Calculated properties

KNa2Au3SbAs (R3m) by DFT (LDA) (remark: doubtful: it includes the strain energy of another functional's geometry) → KNa2Au3As2–KNa2Au3Sb2 mixing energy (R-3m endmembers as reference) 3.809 meV/atom